DFT results

When the (111) CTB in cadmium selenide [F-43m] (twin related by rotation about the plane normal, not by reflection) is calculated with PBEsol on r²SCAN geometries, the electron potential-energy step across the fault, towards the cation face is 0.023 eV.